| formula | symmetry | method | free-carrier plasma frequency [eV] | square root of the mean-square Fermi velocity [×10⁵ m/s] | bulk resistivity × electron mean free path [×10⁻¹⁶ Ω m²] | smallest intraband plasma frequency [eV] | Drude plasma energy (maximum over directions) [eV] | resistivity × MFP along the best axis [×10⁻¹⁶ Ω m²] |
|---|---|---|---|---|---|---|---|---|
| Sr2Ag3In4Ga | P-4m2 | DFT-r2SCAN | 5.10 | 7.71 | 15.1 | 3.94 | 5.59 | 12.5 |
| CaNi2P2 | #139 | DFT-r2SCAN | 4.74 | 5.49 | 12.2 | 4.39 | 5.36 | 10.1 |
| TaPt2 | Cmcm | DFT-r2SCAN | 4.34 | 5.74 | 15.9 | 3.89 | 4.66 | 13.9 |
| MgHf2Cu6 | #191 | DFT-r2SCAN | 4.78 | 4.78 | 11.2 | 4.17 | 5.80 | 7.62 |
| Y2RhSnSi | #12 | DFT-r2SCAN | 2.31 | 2.88 | 29.5 | 1.74 | 2.55 | 24.1 |
| Ca4Pd3 | #12 | DFT-r2SCAN | 3.87 | 5.46 | 19.0 | 3.30 | 4.61 | 13.5 |
| W2CrMn3 | R-3m | DFT-r2SCAN | 3.67 | 2.85 | 11.6 | 3.65 | 3.72 | 10.3 |
| La2Ga3 | #64 | DFT-r2SCAN | 3.23 | 4.17 | 21.0 | 1.82 | 4.26 | 13.3 |
| SrPd3Al2 | #191 | DFT-r2SCAN | 4.97 | 9.16 | 20.4 | 2.31 | 7.97 | 8.63 |
| Ti3Co4Ga | #166 | DFT-r2SCAN | 2.38 | 3.16 | 29.0 | 2.29 | 2.57 | 25.2 |
| BaCa2Mg | #123 | DFT-r2SCAN | 2.77 | 3.83 | 27.8 | 1.37 | 3.26 | 20.9 |
| Co8Au | #139 | DFT-r2SCAN | 6.38 | 5.36 | 8.58 | 6.12 | 6.51 | 7.32 |